Simulation summary

FrK2AgAu2Bi2 in C2/m, monoclinic
functional: HSE06
computed electronic band gap: 1.28 eV

Sn5Ge4Si3 in Cm, neutral Si vacancy (next to 3 Ge and 1 Si), 36-atom cell, from the pure elements
functional: PBEsol
formation enthalpy: -0.14 eV

ordered Ba0.25Ca0.75Al2 in R3m, rhombohedral, neutral Ba_Ca defect (next to 12 Al, 3 Ba and 1 Ca), 48-atom cell, μi = μi(pure element)
functional: r2SCAN
formation enthalpy: 0.33 eV

Ag2Te3 in Immm, orthorhombic, (001) surface, 9.9 Å slab
functional: r²SCAN+SOC
remark: doubtful
electron work function: 5.05 eV

Nb8Mo in I4/mmm, tetragonal, (110) surface, 13.8 Å slab
functional: HSE06
computed electronic band gap: 0.00 eV

ordered Ga0.25Al0.75As in P3m1, trigonal, Sn_Ga defect (site 2 of 2), x_Sn = 12.5%
functional: HSE06
computed maximum bandgap in the neighbourhood of the Fermi energy: 1.237 eV
computed E_gap (HOMO-LUMO): 0.000 eV
experiment: undoped Ga0.25Al0.75As (alloy, F-43m): band gap 2.0 eV (300 K, indirect, Schottky barrier photoresponse)

ordered GeSe0.25Te0.75 in Cm, monoclinic, neutral Se_Te defect (site 1 of 2), 24-atom cell, μi = μi(pure element)
functional: PBEsol
formation enthalpy: -0.17 eV

Pt2Ni8Ga in C2/m, monoclinic, (110) surface, 6.9 Å slab
functional: HSE06
computed electronic band gap: 0.00 eV

wolframite-type GaNbO4, (001) surface, 4.9 Å slab
functional: HSE06
valence band maximum below the vacuum level: 8.12 eV

Al2InGa3PAs5 in R3, rhombohedral
functional: HSE06
remark: doubtful
computed electronic band gap: 1.40 eV

Ru5Co in R32, rhombohedral
functional: HSE06
average DOS within approximately ±0.2 eV of the Fermi level: 0.764 states/eV per atom

CuGePS in R3m, rhombohedral, (11-20) surface, 5.6 Å slab
functional: HISS
remark: doubtful
computed electronic band gap: 0.49 eV